compound  space group  system  functional  remark  result
sapphire (Al2O3)  -  substitutional Hg impurity at the Al site (Hg_Al), ground-state configuration in each charge state  HSE06  the supercell may bias an open shell's anisotropy; not checked against measurements  ΔEf (q = +1, EF = E_VBM) at a hydrostatic volume change ΔV/V0 = -1.5% 290 meV; ΔEf (q = +1, EF = E_VBM) at a hydrostatic volume change ΔV/V0 = +1.5% -282 meV; formation energy at -2% (001) biaxial strain relative to the unstrained crystal, charge state +1, Fermi level at the valence band maximum 697 meV; formation energy at +2% (001) biaxial strain relative to the unstrained crystal, charge state +1, Fermi level at the valence band maximum -470 meV; ΔE_form (-1% strain, uniaxial stress ∥ [100], q = +1, EF at VBM, most stable orientation) 123 meV; ΔE_form (+1% strain, uniaxial stress ∥ [100], q = +1, EF at VBM, most stable orientation) -82 meV
Ge  -  substitutional Ti (Ti_Ge), ground-state configuration in each charge state  HSE06  -  change in defect formation energy at -1.5% volumetric strain under hydrostatic deformation, charge state 0 50 meV; change in defect formation energy at +1.5% volumetric strain under hydrostatic deformation, charge state 0 -48 meV; change in defect formation energy at -2% biaxial strain in the (001) plane, most favorable orientation, charge state 0 56 meV; change in defect formation energy at +2% biaxial strain in the (001) plane, most favorable orientation, charge state 0 -104 meV; formation enthalpy change of the defect in charge state 0 with uniaxial loading along [110] to -1% strain, preferred orientation 16 meV; formation enthalpy change of the defect in charge state 0 with uniaxial loading along [110] to +1% strain, preferred orientation -25 meV
wurtzite AlN  P63mc  Y on Al's site next to interstitial H, in its lowest form at each charge  HSE06  not checked against measurements  ΔEf (q = +1, EF = E_VBM) at a hydrostatic volume change ΔV/V0 = -1.5% 281 meV; ΔEf (q = +1, EF = E_VBM) at a hydrostatic volume change ΔV/V0 = +1.5% -273 meV; formation energy at -2% (001) biaxial strain relative to the unstrained crystal, charge state +1, Fermi level at the valence band maximum 456 meV; formation energy at +2% (001) biaxial strain relative to the unstrained crystal, charge state +1, Fermi level at the valence band maximum -461 meV; ΔE_form (-1% strain, uniaxial stress ∥ [100], q = +1, EF at VBM, most stable orientation) 71 meV; ΔE_form (+1% strain, uniaxial stress ∥ [100], q = +1, EF at VBM, most stable orientation) -84 meV
zinc blende ZnS  F-43m, cubic  substitutional N impurity at the S site (N_S), ground-state configuration in each charge state  HSE06  not checked against measurements  ΔEf (q = -1, EF = E_VBM) at a hydrostatic volume change ΔV/V0 = -1.5% -143 meV; ΔEf (q = -1, EF = E_VBM) at a hydrostatic volume change ΔV/V0 = +1.5% 136 meV; ΔEf at -2% biaxial strain in the (001) plane, lowest-energy defect orientation, q = -1, EF = E_VBM -214 meV; ΔEf at +2% biaxial strain in the (001) plane, lowest-energy defect orientation, q = -1, EF = E_VBM 55 meV; ΔE_form (-1% strain, uniaxial stress ∥ [110], q = -1, EF at VBM, most stable orientation) -81 meV; ΔE_form (+1% strain, uniaxial stress ∥ [110], q = -1, EF at VBM, most stable orientation) 13 meV
bixbyite In2O3  Ia-3  interstitial H next to interstitial O, in its lowest form at each charge  HSE06  not checked against measurements  ΔEf (q = +1, EF = E_VBM) at a hydrostatic volume change ΔV/V0 = -1.5% 189 meV; ΔEf (q = +1, EF = E_VBM) at a hydrostatic volume change ΔV/V0 = +1.5% -183 meV; ΔEf at -2% biaxial strain in the (001) plane, lowest-energy defect orientation, q = +1, EF = E_VBM 187 meV; ΔEf at +2% biaxial strain in the (001) plane, lowest-energy defect orientation, q = +1, EF = E_VBM -310 meV; ΔE_form (-1% strain, uniaxial stress ∥ [110], q = +1, EF at VBM, most stable orientation) 27 meV; ΔE_form (+1% strain, uniaxial stress ∥ [110], q = +1, EF at VBM, most stable orientation) -62 meV
4H-SiC  P63mc, hexagonal  Si on the C site (Si_C), ground-state configuration in each charge state  HSE06  not checked against measurements  ΔEf (q = +1, EF = E_VBM) at a hydrostatic volume change ΔV/V0 = -1.5% 319 meV; ΔEf (q = +1, EF = E_VBM) at a hydrostatic volume change ΔV/V0 = +1.5% -312 meV; formation energy at -2% (001) biaxial strain relative to the unstrained crystal, charge state +1, Fermi level at the valence band maximum 754 meV; ΔE_form (-1% strain, uniaxial stress ∥ [100], q = +1, EF at VBM, most stable orientation) 138 meV; ΔE_form (+1% strain, uniaxial stress ∥ [100], q = +1, EF at VBM, most stable orientation) -146 meV
zinc-blende GaAs  F-43m  vacancy of Ga, in its lowest form at each charge  HSE06  -  ΔEf (q = -2, EF = E_VBM) at a hydrostatic volume change ΔV/V0 = -1.5% -99 meV; ΔEf (q = -2, EF = E_VBM) at a hydrostatic volume change ΔV/V0 = +1.5% 77 meV; ΔEf at +2% biaxial strain in the (001) plane, lowest-energy defect orientation, q = -2, EF = E_VBM -200 meV; ΔE_form (-1% strain, uniaxial stress ∥ [110], q = -2, EF at VBM, most stable orientation) -184 meV; ΔE_form (+1% strain, uniaxial stress ∥ [110], q = -2, EF at VBM, most stable orientation) -58 meV
TiN  -  substitutional Hf impurity at the Ti site (Hf_Ti)  PBEsol  not checked against measurements  ΔEf at a hydrostatic volume change ΔV/V0 = -1.5% 143 meV; ΔEf at a hydrostatic volume change ΔV/V0 = +1.5% -137 meV; change in defect formation energy at -2% biaxial strain in the (001) plane 329 meV; change in defect formation energy at +2% biaxial strain in the (001) plane -271 meV; strain-induced shift in formation energy, uniaxial stress along [100], ε = -1% 66 meV; strain-induced shift in formation energy, uniaxial stress along [100], ε = +1% -59 meV
diamond cubic Si  Fd-3m  As on Si's site next to interstitial C, in its lowest form at each charge  HSE06  -  ΔEf (q = -1, EF = E_VBM) at a hydrostatic volume change ΔV/V0 = -1.5% 60 meV; ΔEf (q = -1, EF = E_VBM) at a hydrostatic volume change ΔV/V0 = +1.5% -61 meV; ΔEf at -2% biaxial strain in the (001) plane, lowest-energy defect orientation, q = -1, EF = E_VBM -423 meV; ΔEf at +2% biaxial strain in the (001) plane, lowest-energy defect orientation, q = -1, EF = E_VBM -477 meV; ΔE_form (-1% strain, uniaxial stress ∥ [110], q = -1, EF at VBM, most stable orientation) -186 meV; ΔE_form (+1% strain, uniaxial stress ∥ [110], q = -1, EF at VBM, most stable orientation) -132 meV
wurtzite GaN  P63mc  Pb on Ga's site, in its lowest form at each charge  HSE06  not checked against measurements  change in defect formation energy at -1.5% volumetric strain under hydrostatic deformation, charge state 0 249 meV; change in defect formation energy at +1.5% volumetric strain under hydrostatic deformation, charge state 0 -243 meV; formation enthalpy change of the defect in charge state 0 with -2% equibiaxial strain in the (001) plane 463 meV; formation enthalpy change of the defect in charge state 0 with +2% equibiaxial strain in the (001) plane -483 meV; formation energy change ΔE_form of the defect in charge state 0 (uniaxial stress ∥ [100], -1% strain) 78 meV; formation energy change ΔE_form of the defect in charge state 0 (uniaxial stress ∥ [100], +1% strain) -83 meV
α-quartz SiO2  P3221  N on O's site next to interstitial Cu, in its lowest form at each charge  HSE06  the supercell may bias an open shell's anisotropy; not checked against measurements  ΔEf (q = +2, EF = E_VBM) at a hydrostatic volume change ΔV/V0 = -1.5% 15 meV; ΔEf (q = +2, EF = E_VBM) at a hydrostatic volume change ΔV/V0 = +1.5% -5 meV; formation energy at -2% (001) biaxial strain relative to the unstrained crystal, charge state +2, Fermi level at the valence band maximum 59 meV; formation energy at +2% (001) biaxial strain relative to the unstrained crystal, charge state +2, Fermi level at the valence band maximum -6 meV; ΔE_form (-1% strain, uniaxial stress ∥ [100], q = +2, EF at VBM, most stable orientation) -6 meV; ΔE_form (+1% strain, uniaxial stress ∥ [100], q = +2, EF at VBM, most stable orientation) -2 meV
GaP  -  substitutional Ti impurity at the Ga site (Ti_Ga), ground-state configuration in each charge state  HSE06  not checked against measurements  ΔEf (q = +1, EF = E_VBM) at a hydrostatic volume change ΔV/V0 = -1.5% 45 meV; ΔEf (q = +1, EF = E_VBM) at a hydrostatic volume change ΔV/V0 = +1.5% -43 meV; ΔEf at -2% biaxial strain in the (001) plane, lowest-energy defect orientation, q = +1, EF = E_VBM 129 meV; ΔEf at +2% biaxial strain in the (001) plane, lowest-energy defect orientation, q = +1, EF = E_VBM 58 meV; ΔE_form (-1% strain, uniaxial stress ∥ [110], q = +1, EF at VBM, most stable orientation) 73 meV; ΔE_form (+1% strain, uniaxial stress ∥ [110], q = +1, EF at VBM, most stable orientation) 15 meV
HfZrO4  Pc  W on Hf's site, an ordered alloy, in its lowest form at each charge  HSE06  the supercell may bias an open shell's anisotropy; not checked against measurements  change in defect formation energy at -1.5% volumetric strain under hydrostatic deformation, charge state 0 -52 meV; change in defect formation energy at +1.5% volumetric strain under hydrostatic deformation, charge state 0 53 meV; formation enthalpy change of the defect in charge state 0 with -2% equibiaxial strain in the (001) plane -108 meV; formation enthalpy change of the defect in charge state 0 with +2% equibiaxial strain in the (001) plane 95 meV; formation energy change ΔE_form of the defect in charge state 0 (uniaxial stress ∥ [100], -1% strain) -24 meV; formation energy change ΔE_form of the defect in charge state 0 (uniaxial stress ∥ [100], +1% strain) 20 meV
β-Ga2O3  C2/m, monoclinic  C–C complex (C_O–C_O), ground-state configuration in each charge state  HSE06  the supercell may bias an open shell's anisotropy; not checked against measurements  ΔEf (q = +1, EF = E_VBM) at a hydrostatic volume change ΔV/V0 = -1.5% 117 meV; ΔEf (q = +1, EF = E_VBM) at a hydrostatic volume change ΔV/V0 = +1.5% -121 meV; formation energy at -2% (001) biaxial strain relative to the unstrained crystal, charge state +1, Fermi level at the valence band maximum 112 meV; ΔEf (q = +1, EF = E_VBM) at -1% strain under uniaxial stress along [100] -40 meV; ΔEf (q = +1, EF = E_VBM) at +1% strain under uniaxial stress along [100] 46 meV
cubic Y2O3  -  F–N complex (F_O–N_O), ground-state configuration in each charge state  HSE06  the supercell may bias an open shell's anisotropy; not checked against measurements  ΔEf (q = +1, EF = E_VBM) at a hydrostatic volume change ΔV/V0 = -1.5% 57 meV; ΔEf (q = +1, EF = E_VBM) at a hydrostatic volume change ΔV/V0 = +1.5% -58 meV; ΔEf at -2% biaxial strain in the (001) plane, lowest-energy defect orientation, q = +1, EF = E_VBM 48 meV; ΔEf at +2% biaxial strain in the (001) plane, lowest-energy defect orientation, q = +1, EF = E_VBM -75 meV; ΔE_form (-1% strain, uniaxial stress ∥ [110], q = +1, EF at VBM, most stable orientation) 4 meV; ΔE_form (+1% strain, uniaxial stress ∥ [110], q = +1, EF at VBM, most stable orientation) -31 meV
HfO2  Pca21  C on O's site next to F on O's site, in its lowest form at each charge  HSE06  unreliable, as a carrier is only weakly bound; not checked against measurements  ΔEf (q = -3, EF = E_VBM) at a hydrostatic volume change ΔV/V0 = -1.5% 260 meV; ΔEf (q = -3, EF = E_VBM) at a hydrostatic volume change ΔV/V0 = +1.5% -246 meV; formation energy at -2% (001) biaxial strain relative to the unstrained crystal, charge state -3, Fermi level at the valence band maximum 118 meV; formation energy at +2% (001) biaxial strain relative to the unstrained crystal, charge state -3, Fermi level at the valence band maximum -236 meV; ΔEf (q = -3, EF = E_VBM) at -1% strain under uniaxial stress along [100] -30 meV; ΔEf (q = -3, EF = E_VBM) at +1% strain under uniaxial stress along [100] 22 meV